Computed values

formula & case & theory & remark & result \\
\hline
non-crystalline In–Ga–Zn oxide with [In]:[Ga]:[Zn] = 2:3:1 & O atom (of a hydroxyl; neighbours Zn at 2.02 Å (which has 5 O), In at 2.29 Å (5 O), In at 2.34 Å (4 O); H at 0.985 Å; 0.99 Å from the defect) at interstitial H (charge -1; as a hydroxyl; nearest metals Zn at 2.4 Å, In at 2.5 Å, In at 2.5 Å, In at 2.6 Å and In at 2.9 Å) & LAK on r2SCAN geometries & such values missed their lab check; a learned potential made the glass; metals trap two of the electrons, and in HSE06 such forms are almost never as stable as charge +1; includes a lasting rearrangement of the glass & nuclear quadrupole coupling constant C_Q of ¹⁷O -5.25 MHz; asymmetry parameter of the nuclear quadrupole interaction 0.47 \\
non-crystalline In–Ga–Zn oxide with [In]:[Ga]:[Zn] = 5:1:3 & O atom (bonded to 2 In and 1 Zn; 3.20 Å from the defect) at an O vacancy (charge +2; the missing O was bonded to 4 In; nearest metals In at 2.2 Å, In at 2.4 Å, In at 2.4 Å, In at 2.4 Å and Zn at 3.6 Å) & HSE06 on r2SCAN geometries & such values missed their lab check; a learned potential made the glass & nuclear quadrupole coupling constant C_Q of ¹⁷O 4.38 MHz \\
non-crystalline In–Ga–Zn oxide with [In]:[Ga]:[Zn] = 1:3:2 & O atom (bonded to 2 In, 1 Ga and 1 Zn; 3.68 Å from the defect) at interstitial H (charge +1; as a hydroxyl; nearest metals Zn at 2.5 Å, In at 2.5 Å, Ga at 2.5 Å, Zn at 2.6 Å and In at 2.7 Å) & HSE06 on r2SCAN geometries & such values missed their lab check; a learned potential made the glass & nuclear quadrupole coupling constant C_Q of ¹⁷O -3.03 MHz \\
amorphous InGaZnO4 generated with a cooling rate of 3 K/ps & O atom (bonded to 1 In and 2 Ga; 1.77 Å from the defect) at interstitial H (charge +1; as a hydroxyl; nearest metals Zn at 2.3 Å, Ga at 2.4 Å, In at 2.5 Å, In at 2.8 Å and Zn at 3.0 Å) & r2SCAN & such values missed their lab check; a learned potential made the glass; includes a lasting rearrangement of the glass & nuclear quadrupole coupling constant C_Q of ¹⁷O 4.82 MHz; asymmetry parameter of the nuclear quadrupole interaction 0.37 \\
amorphous In-Ga oxide (In:Ga = 3:1) & O atom (bonded to 2 In and 2 Ga; to 1 In and 2 Ga without the defect; 2.84 Å from the defect) at an O vacancy (charge 0; the missing O was bonded to 3 In and 1 Ga; nearest metals Ga at 1.5 Å, In at 1.8 Å, In at 2.4 Å, In at 3.3 Å and Ga at 3.3 Å) & LAK on r2SCAN geometries & such values missed their lab check; a learned potential made the glass & nuclear quadrupole coupling constant C_Q of ¹⁷O 3.39 MHz \\
amorphous In-Ga-Zn oxide (In:Ga:Zn = 2:2:1) & O atom (bonded to 3 Ga at 1.82 to 1.91 Å), defect-free, quenched sample 5 & r2SCAN with semicore states & such values missed their lab check; a learned potential made the glass; the sign means little, as η is near 1 & nuclear quadrupole coupling constant C_Q of ¹⁷O -2.59 MHz \\
glassy In2O3 & O atom (bonded to 4 In at 2.11 to 2.34 Å), quenched structure 3, no defects & LAK on r2SCAN geometries & such values missed their lab check; a learned potential made the glass & nuclear quadrupole coupling constant C_Q of ¹⁷O -1.72 MHz \\
non-crystalline In–Ga–Zn oxide with [In]:[Ga]:[Zn] = 3:1:2 & O atom (bonded to 3 In and 1 Zn at 2.02 to 2.26 Å) (the highest in coupling of 3 such), quenched structure 4, no defects & LAK on r2SCAN geometries & such values missed their lab check; a learned potential made the glass & nuclear quadrupole coupling constant C_Q of ¹⁷O 3.53 MHz \\
non-crystalline In–Ga–Zn oxide with [In]:[Ga]:[Zn] = 3:1:1 & O atom (bonded to 2 In, 1 Ga and 1 Zn; 3.62 Å from the defect) at interstitial H (charge +1; as a hydroxyl; nearest metals In at 2.4 Å, In at 2.8 Å, Zn at 2.8 Å, In at 2.8 Å and In at 2.9 Å) & LAK on r2SCAN geometries & such values missed their lab check; a learned potential made the glass; the sign means little, as η is near 1 & nuclear quadrupole coupling constant C_Q of ¹⁷O -1.15 MHz \\
amorphous In-Ga mixed oxide with a molar In-to-Ga ratio of 1:5 & O atom (bonded to 2 Ga; to 3 Ga without the defect; 1.82 Å from the defect) at an O vacancy (charge 0; the missing O was bonded to 3 Ga; nearest metals Ga at 1.5 Å, Ga at 1.8 Å, Ga at 2.1 Å, Ga at 3.2 Å and Ga at 3.5 Å) & LAK on r2SCAN geometries & such values missed their lab check; a learned potential made the glass & nuclear quadrupole coupling constant C_Q of ¹⁷O -6.47 MHz \\
amorphous In-Zn mixed oxide with a molar In-to-Zn ratio of 1:5 & O atom (bonded to 1 In and 3 Zn; 3.32 Å from the defect) at an O vacancy (charge 0; the missing O was bonded to 3 In and 2 Zn; nearest metals In at 1.5 Å, Zn at 2.2 Å, Zn at 2.3 Å, In at 2.6 Å and In at 2.6 Å) & HSE06 on r2SCAN geometries & such values missed their lab check; a learned potential made the glass; the sign means little, as η is near 1 & nuclear quadrupole coupling constant C_Q of ¹⁷O 1.34 MHz \\
non-crystalline In–Ga–Zn oxide with [In]:[Ga]:[Zn] = 3:2:1 & O atom (bonded to 1 In and 2 Ga; 3.62 Å from the defect) at an O vacancy holding two H (charge 0; as two H on metals; the missing O was bonded to 2 In and 1 Zn; nearest metals In at 2.0 Å, Zn at 2.3 Å, In at 2.4 Å, Ga at 2.8 Å and Ga at 3.4 Å) & r2SCAN & such values missed their lab check; a learned potential made the glass & nuclear quadrupole coupling constant C_Q of ¹⁷O 5.54 MHz; asymmetry parameter of the nuclear quadrupole interaction 0.17 \\
amorphous In-Ga-Zn oxide (In:Ga:Zn = 10:1:1) & O atom (bonded to 3 In and 1 Ga at 1.89 to 2.23 Å), defect-free, quenched sample 2 & r2SCAN with semicore states & such values missed their lab check; a learned potential made the glass; the sign means little, as η is near 1 & nuclear quadrupole coupling constant C_Q of ¹⁷O -1.68 MHz \\
non-crystalline In–Ga–Zn oxide with [In]:[Ga]:[Zn] = 1:1:2 & O atom (bonded to 1 Ga and 2 Zn; 3.41 Å from the defect) at an O vacancy holding one H (charge -1; as H on metal; the missing O was bonded to 2 In and 2 Zn; nearest metals Zn at 1.6 Å, In at 1.9 Å, Zn at 2.3 Å, In at 2.8 Å and Zn at 3.5 Å) & HSE06 on r2SCAN geometries & such values missed their lab check; a learned potential made the glass; metals trap two of the electrons, and in HSE06 such forms are almost never as stable as charge +1; the sign means little, as η is near 1 & nuclear quadrupole coupling constant C_Q of ¹⁷O -4.40 MHz \\
amorphous In-Ga-Zn oxide (In:Ga:Zn = 2:1:1) & O atom (bonded to 1 In, 1 Ga and 1 Zn; to 2 In and 1 Ga without the defect; 2.13 Å from the defect) at an O vacancy (charge +2; the missing O was bonded to 2 Ga and 1 Zn; nearest metals Zn at 2.0 Å, Ga at 2.2 Å, Ga at 2.3 Å, Ga at 2.5 Å and Ga at 3.3 Å) & HSE06 on r2SCAN geometries & such values missed their lab check; a learned potential made the glass & nuclear quadrupole coupling constant C_Q of ¹⁷O 3.68 MHz \\
non-crystalline In–Ga–Zn oxide with [In]:[Ga]:[Zn] = 1:3:6 & O atom (bonded to 1 Ga and 3 Zn; 2.88 Å from the defect) at interstitial H (charge -1; as a hydroxyl; nearest metals Zn at 2.3 Å, Zn at 2.4 Å, Ga at 2.4 Å, Zn at 2.7 Å and Zn at 2.9 Å) & r2SCAN & such values missed their lab check; a learned potential made the glass; metals trap two of the electrons, and in HSE06 such forms are almost never as stable as charge +1 & nuclear quadrupole coupling constant C_Q of ¹⁷O 2.91 MHz; asymmetry parameter of the nuclear quadrupole interaction 0.79 \\